Calculated properties

With r2SCAN on HSE06 geometries, we obtain for zinc-site lithium adjacent to zinc-site sodium in zincite (zinc oxide) (charge -1, spin 1/2, about C1 symmetry, nucleus: Zn with 4 O at 1.94 to 2.01 Å, 2.01 Å from the atom with the most spin) (remark: the isotropic part lacks core polarization) a ⁶⁷Zn isotropic hyperfine interaction A_iso of -18.4 MHz and a ⁶⁷Zn anisotropic hyperfine constant b (A∥ = a + 2b) of 2.75 MHz.